Formula & Symmetry & System & Functional & Remark & Result \\
\hline
monoclinic Sc$_{5}$ZrN$_{6}$(0 1 0) & C2/m & 4.8 Å film & HSE06 hybrid DFT & - & mean density of states in a window of roughly ±0.2 eV centred on E$_{F}$ 0.182 states/eV per atom \\
orthorhombic HfNbTi$_{2}$O$_{8}$(1 0 0) & Cmmm & 9.9 Å film & AM05 & - & mean density of states in a window of roughly ±0.2 eV centred on E$_{F}$ 0.350 states/eV per atom; spin polarization near E$_{F}$ 25.30 %; max. atomic spin moment m$_{s}$ 0.566 μB \\
monoclinic Fe$_{2}$IrRh$_{6}$(1 0 0) & C2/m & 12.4 Å film & DFT (PBEsol) & - & mean density of states in a window of roughly ±0.2 eV centred on E$_{F}$ 1.364 states/eV per atom; spin polarization near E$_{F}$ 12.56 %; max. atomic spin moment m$_{s}$ 2.933 μB \\
rhombohedral Y$_{4}$N$_{3}$ & R$\bar{3}$m & - & r2SCAN+D3(BJ)-ATM & - & mean density of states in a window of roughly ±0.2 eV centred on E$_{F}$ 0.230 states/eV per atom \\
hexagonal MnGe(10$\bar{1}$0) & P6/mmm & 15.9 Å film & HISS & - & mean density of states in a window of roughly ±0.2 eV centred on E$_{F}$ 0.350 states/eV per atom; spin polarization near E$_{F}$ -9.93 %; max. atomic spin moment m$_{s}$ 4.018 μB \\
monoclinic CaAuInGa(1 1 0) & C2/m & 8.2 Å film & HSEsol+SOC & doubtful & mean density of states in a window of roughly ±0.2 eV centred on E$_{F}$ 0.354 states/eV per atom \\
tetragonal CrIr & P4/mmm & - & DFT (PBEsol) & doubtful: the cells may be in different spin or electronic states, so their differences needn't come from the stated change & mean density of states in a window of roughly ±0.2 eV centred on E$_{F}$ 0.926 states/eV per atom \\
monoclinic PtAg$_{2}$(1 0 0) & P2/m & 6.9 Å film & HSE06 hybrid DFT & - & mean density of states in a window of roughly ±0.2 eV centred on E$_{F}$ 0.366 states/eV per atom \\